Simulation summary

crystal, symmetry, theory, result
VIrPd2, Amm2, DFT-r2SCAN, field gradient Vzz (Ir) 9.03 ×10²¹ V/m²; field gradient's asymmetry (Ir) 0.35; quadrupole coupling size (Ir) 178 MHz; highest NQR line (Ir) 90.9 MHz
Sc8Au2C3N3, P-3m1, DFT-r2SCAN, field gradient Vzz (Au) 17.0 ×10²¹ V/m²; field gradient's asymmetry (Au) 0.00; quadrupole coupling size (Au) 225 MHz; highest NQR line (Au) 113 MHz